Simulation summary

Calculations on randomly placed Sb atoms on Mo sites in Mo [Im-3m] (12.0 per 100 lattice sites) with DFT (PBEsol) yield a d_min(Sb–Sb) of 2.87 Å, a smallest separation between any antimony atom and its nearest molybdenum neighbour of 2.66 Å and a d_min(Mo–Mo) of 2.54 Å.
Calculations on the ligand transfer F* + CH3COCl → Cl* + CH3COF, which hands Cl to a top Al atom (originally bonded to 3 O and 3 F) on fluorinated α-Al2O3(0001), with 15.3 F per nm² (1.37 nm² cell) with ωB97M-V//r2SCAN+rVV10 (remark: r2SCAN+rVV10 missed its lab check on barriers; a higher saddle may lie on the way; a surface atom is also pulled from its site; the products lie above the transition state; the saddle covers only part of the step) yield an activation barrier relative to the adsorbed state of 1.63 eV and a transition-state energy relative to the separated reactants of 1.33 eV.
With r2SCAN+rVV10, we obtain for the ligand transfer F* + Si(CH3)3(NMe2) → NMe2* + SiF(CH3)3, which hands NMe2 to a top Si atom (originally bonded to 3 O and 1 F) on amorphous SiO2 with 4.1 F per nm² (1.45 nm² cell) (remark: one patch of a glass that a learned potential made; the surface is metastable, as it has a lower form) a zero-point correction to the activation barrier from the adsorbed state of -0.02 eV, a ZPVE correction to the saddle-point energy relative to isolated reactants of -0.02 eV, a ZPE correction to the adsorption energy before reaction of 0 eV and a zero-point energy correction to the reaction energy, from separated reactants to separated products of 0.00 eV.
Calculations on W_i in alpha-GaN (total spin moment of 1 μB in the +3 charge state and 2 μB in the +2 charge state, with a metastable structure in the +2 charge state) with HSE06 + one-dimensional multiphonon theory (remark: from an extrapolated curve; depends on where the coupling is taken; such values missed their lab check badly, and real capture can be far faster) yield a σ_n (direct multiphonon, 300 K, q = +3) of 5.5e-14 cm², a σ_n (direct multiphonon, 150 K, q = +3) of 5.2e-14 cm², an electron trapping coefficient at 300 K via direct multiphonon emission, trap charge state +3 prior to capture of 1.4e-06 cm³/s and an activation energy of the electron capture cross-section near 300 K, charge state +3 of 0.01 eV.
With r2SCAN meta-GGA, we obtain for B_i in hexagonal tungsten carbide WC [P-6m2, #187] (B at its preferred site, with 3 C in its coordination shell) a B LVM energy (lowest of 3 modes, fixed host) of 86 meV, a ħω_2 of B in the frozen host (ω_1 ≤ ω_2 ≤ ω_3) of 93 meV and a highest B vibrational frequency ħω in the rigid-lattice approximation of 93 meV.
Calculations on an ordered monolayer of the carboxylic acid C19H38O2 (R-COOH → RCOO* + H*, R = octadecyl, H* on a surface anion) on bare hexagonal La2O3(0001) (4.99 molecules per nm², 2 per cell) with rev-vdW-DF2 (remark: this kind of calculation missed its lab check; includes a rearrangement of the surface) yield a coating thickness t (highest atom of the surface before coating to highest atom of the monolayer, H ignored) of 19.6 Å.
With a mean-field microkinetic model on optB88-vdW//rev-vdW-DF2 (worse than guessing on published processes), we obtain for ABC-type thermal ALD of Co on Co(0001) (A = Co(CH2CHCH2)(CO)3, B = O2, C = NH3) (doses: 10 Pa for 2 s then 100 Pa for 10 s then 100 Pa for 10 s, with 5 s purges) (remark: this model missed its lab check; the model has no sink for the precursor's carbon, so any that stays limits growth; saturation is unsure, as dense layers rebuild the surface) a minimum ALD-window substrate temperature (50–400 °C scanned) of 125 °C.
Calculations on an ordered monolayer of the alcohol C10H5F17O (R-OH → RO* + H*, R = 1H,1H,2H,2H-perfluorodecyl, H* on a surface anion) on bare MgO(100) with rev-vdW-DF2 (remark: this kind of calculation missed its lab check; at one density or more, protons moved, so the layer isn't quite the equation's product) yield a SAM packing density with the lowest energy per adsorbate (2.84 vs 3.25 vs 3.79) of 3.25 molecules/nm².
Calculations on P on In's site near the interface of pseudomorphic In0.5Ga0.5As on InP(001) (6.8 Å into the InP from interface 1, at a site bonded to 4 P) with HISS (remark: one site in one model; shallow levels aren't counted) yield a thermodynamically stable charge state for E_F at the In0.5Ga0.5As valence band maximum of 2 e and a most stable defect charge when the Fermi energy is at the bottom of the In0.5Ga0.5As conduction band of 0.00 e.
Calculations on the etch step (*Ge)(*Si)GeCl2 + Cl(g) → (*Ge)GeCl3 + *Si• (Cl• breaking the Ge-Si back bond, from the Ge side; once the site has reacted with 1 Cl2) on Si0.5Ge0.5(100)-(2×1), with one Cl on each dimer atom (at a site where one Ge atom starts bonded to Cl at 2.18, Cl at 2.27, Si at 2.44, Ge at 2.53 Å, 1.22 nm² cell) with HSE06-D3(BJ)//r2SCAN+rVV10 with a CCSD(T) cluster correction (remark: not checked against measurements; includes the strain of a crowded layer; one random arrangement of the alloy; without the halogen atom's spin-orbit coupling) yield a reactant adsorption energy before reaction (negative means binding) of -0.12 eV.
With r2SCAN+rVV10 on rescaled r2SCAN geometries, we obtain for Ar bound to the N vacancy in cubic tungsten nitride WN [Pm-3m, #221] (Ar adjacent to 4 W and 8 N, E_f(vacancy) included, reference states: Ar gas for the solute, pure N for the removed atom) (remark: not checked against measurements) a dissolution energy neglecting zero-point vibrations of 8.67 eV and a solution energy E_sol with r²SCAN ZPE of 8.72 eV.
With r2SCAN meta-GGA, we obtain for a Zn atom (bonded to 4 O; 3.92 Å from the defect) at an O vacancy (charge 0; the missing O was bonded to 2 Ga and 1 Zn; nearest metals Zn at 1.5 Å, Ga at 1.6 Å, Ga at 1.8 Å, Ga at 3.1 Å and Ga at 3.3 Å) in amorphous Ga-Zn mixed oxide with a molar Ga-to-Zn ratio of 2:1 (remark: not checked against measurements; a learned potential made the glass; with the core hole its sign may differ) an initial-state Zn 1s core-level binding energy shift relative to the Zn average in the defect-free film of 0.01 eV and an initial-state Zn 1s core-level binding energy shift relative to the same atom in the defect-free structure of -0.30 eV.
Calculations on a Ga atom (bonded to 4 O; 3.95 Å from the defect) at an O vacancy (charge +2; the missing O was bonded to 3 Ga; nearest metals Ga at 2.0 Å, Ga at 2.0 Å, Ga at 2.3 Å, Ga at 2.8 Å and Ga at 3.0 Å) in amorphous In-Ga oxide (In:Ga = 1:5) with r2SCAN meta-GGA (remark: such values missed their lab check; a learned potential made the glass) yield a ⁷¹Ga quadrupole coupling C_Q (eQV_zz/h) of 15.7 MHz and a η_Q of 0.50.
Calculations on an O atom (neighbours Ga at 1.97 Å (which has 6 O), In at 2.10 Å (5 O), In at 2.19 Å (6 O), In at 2.29 Å (6 O)) in amorphous In-Ga mixed oxide with a molar In-to-Ga ratio of 3:1 (sample 7, generated by quenching, no defect introduced, smeared by 1 eV, energy axis anchored to the peak position measured for ZnO) with LAK with a full core hole on r2SCAN geometries (remark: such values missed their lab check; a learned potential made the glass) yield an E_onset (O K-edge, σ = 0.25 Mb) of 532.03 eV, a centre of gravity of the oxygen K-edge X-ray absorption spectrum over 528–548 eV of 538.55 eV, an O K-edge XAS peak position (1st of 2 peaks) of 534.2 eV and an O K-edge NEXAFS peak energy (2nd peak out of 2) of 539.1 eV.
With rev-vdW-DF2, we obtain for the band of the Ga-O stretch of O bonded to Al, Ga and In (mixed with the Al-O stretch of O bonded to Al, Ga and In; skeletal bend at In bonded to five O; one mode per cell) at the reacting site before the step O-H* + O-AlMe2* → (O)2AlMe* + CH4 (earlier: AlMe3 monomer binds at O-H and loses Me as CH4) on amorphous InGaZnO4 with 6.9 OH per nm² (1.2 nm² cell) (remark: such values missed their lab check in r2SCAN+rVV10; one small patch, and a learned potential made the glass) a vibrational frequency in the harmonic approximation of 743 cm⁻¹.
With harmonic transition-state theory on optB88-vdW//rev-vdW-DF2, we obtain for the surface reaction Si3H8_ad → SiH3SiH2SiH2_ad + H_ad on Si-terminated MoSi2(112) (tetragonal phase) in the presence of 5.6 coadsorbed I per nm² (cell cross-section 1.24 nm^2) (remark: the same calculation in rev-vdW-DF2 missed its lab check on clean surfaces' barriers; the surface itself rearranges; the layer rearranges into a higher form than its reference, and a lower one may exist; the barrier may be far too high, as the path may not begin at the reactant's lowest pose; the search may have missed a lower arrangement of the layer) a base-10 logarithm of the per-site reverse rate constant in s⁻¹ at 300 °C and unit coverages of 3.7.